Calculated properties

[DFT-r2SCAN] Ca2Pd3 in P4/mbm, (100) face, 10.5 Å thick film: mean distance to the nearest neighbour = 2.759 Å, distance between the film's outermost nuclei = 9.279 Å, shortest distance between two atoms = 2.636 Å
[DFT-r2SCAN] YNbIr2Sb2 in Pmn2_1, (110) face, 8.0 Å thick film: mean distance to the nearest neighbour = 2.607 Å, distance between the film's outermost nuclei = 7.246 Å, shortest distance between two atoms = 2.476 Å
[DFT-r2SCAN] NbCrN in P4/nmm, (110) face, 4.2 Å thick film: mean distance to the nearest neighbour = 2.065 Å, distance between the film's outermost nuclei = 2.345 Å, shortest distance between two atoms = 2.028 Å
[DFT-r2SCAN] MoRh in P4/mmm, (110) face, 7.7 Å thick film: mean distance to the nearest neighbour = 2.602 Å, distance between the film's outermost nuclei = 5.647 Å, shortest distance between two atoms = 2.570 Å
[DFT-PBEsol] Mg2Cr2O7, (110) film, ~15 Å thick, indexed on the ordered crystal's axes, outermost O replaced by Se: mean distance to the nearest neighbour = 1.863 Å, height between the outermost atoms = 15.18 Å, distance from a replaced site to the nearest atom of the rest of the film = 2.484 Å
[DFT-r2SCAN] Ca4InSb in P4/mmm, (101) face, 17.2 Å thick film: mean distance to the nearest neighbour = 3.220 Å, distance between the film's outermost nuclei = 15.15 Å, shortest distance between two atoms = 3.135 Å
[DFT-r2SCAN] Y2BiTe in R-3m, (11-20) face, 6.6 Å thick film: mean distance to the nearest neighbour = 3.042 Å, distance between the film's outermost nuclei = 4.917 Å, shortest distance between two atoms = 2.935 Å
[DFT-r2SCAN] Nb8Au in I4/mmm, (101) face, 6.4 Å thick film: mean distance to the nearest neighbour = 2.679 Å, distance between the film's outermost nuclei = 4.809 Å, shortest distance between two atoms = 2.642 Å